First-principles data

With HSE06-D3(BJ)//r²SCAN+rVV10, we obtain for the reaction Y(CH3)* + 2 F* → YF2(CH3)(g) at the added Y atom (originally bonded to 6 F) on YF3(010) slab with one more YF3 unit (surface unit cell of 1.66 nm²) (remark: not checked against measurements) a ΔE_des of the etch product of 3.29 eV.

Calculations on the transition state of the gas-phase oxidative addition Pt(acac)2 + CH4 → PtH(acac)2(CH3) (singlet path, step 2 of 2; acac: acetylacetonate) with ωB97X-D3(BJ) yield an absolute value of the imaginary frequency of 717 cm⁻¹ and a net charge of the first reactant fragment from Hirshfeld population analysis of -0.06 e.

Calculations on W solute at the Rh(111)∥bcc-Ta(110) CSL interface (solute coverage 1 atom per 0.75 nm², 6:5 coincidence cell, 19.5° rotation, Ta strained -0.4% and -2.4%) with DFT-PBEsol (remark: the same calculation in r2SCAN missed its lab check; an idealized interface, with no sites tried inside the Ta; the conductor would break within itself first) yield a Δ(2γ_int) per solute atom in the Rice-Wang model, solute on the Ta fracture surface (negative = embrittling) of 3.11 eV.

Calculations on Be and Sn co-doped wurtzite AlN (8.33% and 8.33% of cation sites, respectively) (zero stress, one Al40Be4Sn4N48 SQS supercell, coherent switching path through the planar layered-hexagonal structure) with DFT (LDA) (remark: the same calculation in r2SCAN+rVV10 missed its lab check; real films switch at far lower fields) yield an ideal coercive field from the steepest point of the switching energy profile, forward of 24.5 MV/cm and an intrinsic switching field from the maximum slope of the energy path, backward of 25.6 MV/cm.

With RPBE//rev-vdW-DF2, we obtain for Rh(cyclo[C(CHCH3)CHCHCHCH])(cod) adsorbed on Rh(211) (cod: 1,5-cyclooctadiene) (remark: the same calculation in rev-vdW-DF2 missed its lab check; a bond is so stretched that an adsorbate may be little more than its pieces; an adsorbate's ring lies on the surface, and has nearly left its metal; some starts fell apart, so it may be short-lived) a formation energy, ΔE_form, using solid Rh, CH4 gas and H2 gas as references of 16.91 eV.

With DFT-r2SCAN, we obtain for Zr_Ti in a-Ti35Al15N50 (mean value over the sites sampled) (remark: not checked against measurements; a learned potential made the glass; some hops don't start from their lowest state; sites were chosen for an easy hop of the host's atom) a barrier to jump into a neighbouring Ti vacancy of 0.59 eV.

With DFT-r2SCAN, we obtain for dysprosium-site lithium (Li(Dy)) in bixbyite Dy2O3 (site 8a, first coordination shell 6 × O, average site–O distance 2.28 Å) (remark: this charge state isn't settled) a r_min(Li–O), charge state q = +2 of 1.97 Å, a Li dopant offset from the lattice site at q = +2 of 0.79 Å, a r_min(Li–O), charge state q = +1 of 1.96 Å, a Li dopant offset from the lattice site at q = +1 of 0.66 Å, a r_min(Li–O), charge state q = -1 of 2.06 Å and a Li dopant offset from the lattice site at q = -1 of 0.33 Å.

With HSE06 on r²SCAN geometries, we obtain for an O atom (bonded to 2 Ga and 1 Zn; to 3 Ga and 1 Zn without the defect; 2.61 Å from the defect) at an O vacancy holding one H (charge +1; as H on metal; the missing O was bonded to 2 Ga and 1 Zn; nearest metals Ga at 1.7 Å, Zn at 2.0 Å, Ga at 2.5 Å, Zn at 2.9 Å and Ga at 3.1 Å) in a-GaZnO (Ga:Zn = 2:1) (remark: such values missed their lab check; a learned potential made the glass; includes a lasting rearrangement of the glass) a ¹⁷O C_Q of 5.69 MHz.

Calculations on interstitial H near the interface of SiO2 on the polar faces of 4H-SiC (model 3) (2.4 Å into the amorphous SiO2 from interface 2, the C face, (000-1), of 4H-SiC against SiO2, bonded to 1 O at charge +1, bonded to 1 O at charge -1) with DFT-r2SCAN (remark: one site in one model; shallow levels aren't counted; includes a wider rearrangement of the stack; its rebonding leaves an atom further out short of a bond; involves a charge that breaks a bond of the interface's own; the H stays a proton, with its electrons on the stack's own atoms; its depth differs with its charge) yield a most stable defect charge state at the valence-band edge of 4H-SiC of 1 e and a stable charge state for E_F at the 4H-SiC conduction band minimum of -1 e.

Calculations on the etch step (*CH2)2(*O)SiF + H(g) → (*CH2)(*O)SiHF + *CH2• (H• breaking the Si-C back bond, from the Si side; CH2 in place of two of the site's O neighbours) on α-cristobalite SiO2(101) with 4.9 single silanols per nm² (1.63 nm² cell) with ωB97M-V//r²SCAN+rVV10 with a CCSD(T) cluster correction (remark: this method missed its lab check on barriers; semilocal DFT tends to lower or remove radicals' barriers) yield an activation energy from the adsorbed state of 0.86 eV.

Calculations on C on N's site with added H near the interface of SiO2 on the polar faces of GaN (at a depth of 3.9 Å in GaN, measured from interface 1 between its Ga face (0001) and SiO2) with DFT-r2SCAN (remark: one site in one model; not checked against measurements) yield a hydrogen binding energy (positive when bound, relative to the free atom) for a charge-conserving reaction at q = +1 of 3.19 eV, a hydrogen binding energy (positive when bound, relative to the free atom) for a charge-conserving reaction at q = 0 of 3.25 eV, a binding energy (BE) relative to gas-phase atomic H (E_F − E_VBM = 0 in GaN, positive means bound) of 3.25 eV, a binding energy relative to an isolated H atom with the Fermi level at midgap of GaN (positive = bound) of 2.55 eV and an energy cost of removing the bound H as a free atom with E_F at the conduction band edge of GaN of 1.37 eV.

With optB86b-vdW on r²SCAN geometries, we obtain for silicon-site tin (Sn(Si)) in RuSi in Pm-3m (Δμ_i ≤ 0 and vacancy E_f ≥ 0 as the only bounds on the rich limits, no limits from other compounds) (remark: not checked against measurements) a dissolution energy of Sn from bulk Sn (Ru-rich) of 1.57 eV and a dissolution energy of Sn from bulk Sn (Si-rich) of 2.18 eV.

Calculations on CoAl in Pm-3m (compression ∥ [111], all other σ_ij = 0) with DFT-r2SCAN (remark: past the first instability in r2SCAN) yield a d(Co–Al) of the most stretched bond at compressive strain ε_c = 30% of 2.534 Å.

With HSE06 on r²SCAN geometries, we obtain for an O atom (bonded to 2 In and 1 Ga; 2.87 Å from the defect) at interstitial H (charge +1; as a hydroxyl; nearest metals In at 2.5 Å, In at 2.5 Å, In at 2.8 Å, In at 3.0 Å and In at 3.3 Å) in amorphous In-Ga-Zn oxide (In:Ga:Zn = 4:1:1) (remark: such values missed their lab check; a learned potential made the glass) a ¹⁷O C_Q of 4.57 MHz.

Calculations on a-In-Sn-Zn-O (In:Sn:Zn = 1:1:1) containing an H_i defect (q = +1, hydroxyl site: O coordinated by Sn (2.10 Å), Zn (2.12 Å), Zn (2.22 Å), next O 1.75 Å away from H) with DFT-r2SCAN (remark: a learned potential made the glass; this method's wavenumbers just missed their lab check) yield a ν_O-H (harmonic) of 3177 cm⁻¹, a length of the O–H bond of 0.994 Å and a net charge on H by Bader partitioning of 0.62 e.

Calculations on the second intermediate in the aqueous cleavage of the Si-O bond of Si(NH2)3-OSiH3 (a cluster model of silicon oxynitride) by HO2⁻ (keeping its O-O bond) (3 further explicit waters, etchant at 1 mol/L, associative path; at this point: adduct) with B3LYP-D4/C-PCM yield a silicon–oxygen separation along the bond to the leaving group of 1.752 Å.

Calculations on the elementary reaction AlH(CH3)2* → AlH(CH3)* + CH3* on the Al-terminated (001) surface of θ-phase CuAl2 with iodine preadsorbed at 6.8 atoms/nm² (1.46 nm² surface supercell) with optB88-vdW//rev-vdW-DF2 (remark: the same calculation in rev-vdW-DF2 missed its lab check on clean surfaces' barriers; the surface itself rearranges; it binds differently on the clean surface) yield a ΔΔE_TS (covered − clean, each vs. gas phase) of 1.15 eV.

With r²SCAN on r²SCAN+rVV10 geometries, we obtain for a free-standing (010) film of 6 cation layers cut from polar orthorhombic (Pca21) ZrO2 (polar axis c, with 2 H2O taken up on each face per 27 Å² cell) (remark: the same calculation in r2SCAN+rVV10 missed its lab check; the bare film is only metastable) a ΔE per adsorbed H2O with respect to the clean film (negative when adsorption is favored) of -1.694 eV.

With RPBE, we obtain for transport of a substitutional Ag atom with an accompanying vacancy on the Ru sublattice along the Σ3 (112)[1-10] symmetric tilt grain boundary of CsCl-prototype RuAl (remark: not checked against measurements; a path might leave an antisite behind) a migration barrier along [11-1] of 3.00 eV, an excess migration barrier over bulk for the easiest direction of 0.27 eV and a migration barrier in the easiest direction minus the bulk's, plus the segregation energy of -0.42 eV.

Calculations on an O atom (bonded to 1 In and 3 Zn at 1.91 to 2.17 Å) in a-InZnO (In:Zn = 1:1) (pristine, quenched model 5) with r²SCAN with semicore states (remark: such values missed their lab check; a learned potential made the glass) yield a ¹⁷O C_Q of 1.80 MHz.

With DFT-HSE06, we obtain for hafnium-site lanthanum complexed with hafnium-site zirconium (La(Hf)–Zr(Hf)) in monoclinic HfO2 (charge 0, spin 1/2, about C1 symmetry, nucleus: Hf with 7 O at 2.00 to 2.29 Å, 2.1 Å from the atom with the most spin) (remark: the isotropic part lacks core polarization) a smallest-magnitude principal value of the ¹⁷⁷Hf hyperfine tensor of -21.4 MHz, a principal component of A(¹⁷⁷Hf) with the second-largest magnitude of -23.4 MHz and a ¹⁷⁷Hf principal hyperfine coupling constant (largest in magnitude) of -25.8 MHz.

With r²SCAN+rVV10, we obtain for the band of the antisymmetric C-H stretch of CH3 bonded to Si (2 modes per cell) at the reacting site after the step SiHMe3 → SiMe3* + H* on bare Mo(110) (1.1 nm² cell) (remark: the product may have lower forms) an average interatomic distance in the bonds that stretch of 1.093 Å and a longitudinal Cartesian force constant between the bonded atoms of 30.3 eV/Å².

Calculations on the aqueous cleavage of the Ti-N bond of Ti(OOH)(OH)2-NHTi(OH)3 (a cluster model of titanium nitride in peroxide) by H3PO4 (3 further explicit waters, etchant at 1 mol/L, a path on which the metal first binds the new group) with PBE0-D3(BJ)/SMD//B3LYP-D4 (remark: this method missed its lab check; includes the metal's uptake of water; the metal may hold too few waters; forms with a further bridge, which can be much lower, were left out) yield a Gibbs free energy of the reactant complex relative to the separated reactants at 25 °C of -30.2 kJ/mol, a G(TS1) − G(separated reactants) for Ti–O formation at 25 °C of 4.1 kJ/mol, a relative Gibbs energy ΔG of the intermediate (bond uncleaved, incoming non-water group bound to the metal, 25 °C, separated reactants as zero) of -43.5 kJ/mol, a Gibbs free energy ΔG at 25 °C of the second transition state, in which the Ti–N bond breaks and H is transferred, referenced to infinitely separated reactants of -17.1 kJ/mol and a G(product complex) − G(separated reactants) at 25 °C of -119.9 kJ/mol.

Calculations on a-In-Al-Zn-O (In:Al:Zn = 3:1:2) containing an H_i defect (mean across sites) with r²SCAN + transition-state theory (remark: a learned potential made the glass; not checked against measurements; in r2SCAN it would probably ionise first at some sites) yield a log10 k_hop(100 °C) in s⁻¹, minimum-E_a H migration between metal cations, defect charge -1 of 3.1, a log10 k_hop(250 °C) in s⁻¹, minimum-E_a H migration between metal cations, defect charge -1 of 5.9 and a log10 k_hop(400 °C) in s⁻¹, minimum-E_a H migration between metal cations, defect charge -1 of 7.4.